* intermetallic Hf<sub>3</sub>Rh<sub>2</sub>PdAl<sub>3</sub> in P-62m, (10-10) facet, d<sub>slab</sub> = 18.5 Å: r2SCAN+SOC work function 4.10 eV